Calculated properties

Formula	Symmetry	Case	Method	Remark	Result
rhombohedral AgGaTe$_2$	R3m, rhombohedral	substitutional S impurity at the Te site (next to 1 Ag and 3 Ga), 1/14 substitution	r2SCAN-L	-	density of states within about 0.4 eV of the Fermi level 0.282 states/eV per atom
GaAl4Se7	Pmn21	neutral Al-on-Se antisite (site 1 of 4), 24-atom cell	r2SCAN	-	density of states within about 0.4 eV of the Fermi level 0.128 states/eV per atom
trigonal TiPdTe$_4$	P$\bar{3}$m1, trigonal	substitutional Pt impurity at the Pd site, 1/4 substitution	r2SCAN	-	density of states within about 0.4 eV of the Fermi level 0.560 states/eV per atom
monoclinic ZrTaTiWC$_4$	Cm, monoclinic	-	TPSS	-	density of states within about 0.4 eV of the Fermi level 0.348 states/eV per atom
cubic K$_2$ZrTaO$_6$	Fm$\bar{3}$m, cubic	-	HSE12	-	density of states within about 0.4 eV of the Fermi level 0.365 states/eV per atom
rhombohedral La$_8$As$_3$PSe$_4$	R$\bar{3}$m, rhombohedral	neutral P-on-As antisite, 32-atom host supercell	r2SCAN+D4+SOC	-	density of states within about 0.4 eV of the Fermi level 0.421 states/eV per atom
tetragonal ScPd$_{14}$Zn	P4/mmm, tetragonal	neutral Pd-site vacancy (site 2 of 5), 32-atom host supercell	PBEsol	-	density of states within about 0.4 eV of the Fermi level 1.080 states/eV per atom
trigonal Ta$_3$MoN$_2$	P3m1, trigonal	substitutional C impurity at the N site (next to 6 Ta), 1/8 substitution	r2SCAN	-	density of states within about 0.4 eV of the Fermi level 0.482 states/eV per atom
trigonal Zr$_3$SSe$_4$Te	P3m1, trigonal	-	vdW-DF2	doubtful: the average over energy may be far from the value at the Fermi level itself, and can even change the other way	density of states within about 0.4 eV of the Fermi level 0.185 states/eV per atom
trigonal PtCu$_2$Zn$_3$	P$\bar{3}$m1, trigonal	substitutional Hg impurity at the Zn site (next to 7 Cu, 1 Pt and 6 Zn), 1/18 substitution	MS0	-	density of states within about 0.4 eV of the Fermi level 0.287 states/eV per atom
Hf2PdNi3Al2	P3m1	neutral Pd interstitial, 32-atom cell	PBEsol	-	density of states within about 0.4 eV of the Fermi level 0.559 states/eV per atom
monoclinic Ti$_2$NbMo$_3$	C2, monoclinic	-	BEEF-vdW	-	density of states within about 0.4 eV of the Fermi level 0.963 states/eV per atom
Rh2UGe2	Cmme, #67	Sn_Ge defect (5-fold site), site fraction 1/12	PBEsol	not the ground state	density of states within about 0.4 eV of the Fermi level 1.682 states/eV per atom; spin polarisation near the Fermi level 61.88 %; net spin moment of the cell 11.98 μB; largest spin moment on one atom 1.982 μB
triclinic Ag$_3$Al$_5$	P1, triclinic	-	HSE06	-	density of states within about 0.4 eV of the Fermi level 0.239 states/eV per atom
trigonal Ta$_3$MoC$_2$	P3m1, trigonal	substitutional Si impurity at the C site (next to 3 Mo and 3 Ta), 1/8 substitution	rev-vdW-DF2	-	density of states within about 0.4 eV of the Fermi level 0.392 states/eV per atom
tetragonal Hf$_4$RhCu	P4/mmm, tetragonal	neutral Rh-on-Hf antisite (next to 9 Hf and 4 Rh), 24-atom host supercell	HSE06	-	density of states within about 0.4 eV of the Fermi level 0.533 states/eV per atom
trigonal Co$_{11}$Pd$_3$	P3m1, trigonal	substitutional Zn impurity at the Co site (site 9 of 11), doped with 9.09% zinc	r2SCAN	-	density of states within about 0.4 eV of the Fermi level 0.715 states/eV per atom; spin polarisation near the Fermi level -59.86 %; net spin moment of the cell 19.03 μB; largest spin moment on one atom 1.946 μB
Nb3Ni	Pm-3n	neutral Nb vacancy, 32-atom cell	HSEsol	-	density of states within about 0.4 eV of the Fermi level 0.702 states/eV per atom
HfPt6Cu	P4/mmm	Mn substituting for Cu, 1 in 4	r2SCAN+rVV10	-	density of states within about 0.4 eV of the Fermi level 0.712 states/eV per atom; spin polarisation near the Fermi level 3.09 %; largest spin moment on one atom 4.207 μB
hexagonal Co$_2$Al$_5$	P6$_3$/mmc, hexagonal	substitutional Pb impurity at the Al site (next to 6 Al and 6 Co), 1/20 substitution	PBEsol	-	density of states within about 0.4 eV of the Fermi level 0.315 states/eV per atom
Ba5GaSi2	I4/mcm	neutral Si interstitial, 32-atom cell	vdW-DF3-opt2	-	density of states within about 0.4 eV of the Fermi level 0.839 states/eV per atom
monoclinic Sn$_3$Ge$_2$	Cm, monoclinic	substitutional As impurity at the Ge site (next to 3 Ge and 1 Sn), 1/12 substitution	HSE06	-	density of states within about 0.4 eV of the Fermi level 0.093 states/eV per atom
trigonal Nb$_3$CrAl$_2$C$_2$	P3m1, trigonal	substitutional Sn impurity at the Al site (15-fold site), 1/8 substitution	PBEsol	-	density of states within about 0.4 eV of the Fermi level 0.537 states/eV per atom
Mg2RhAu	P4/mmm	neutral Rh vacancy, 32-atom cell	PBEsol	-	density of states within about 0.4 eV of the Fermi level 0.310 states/eV per atom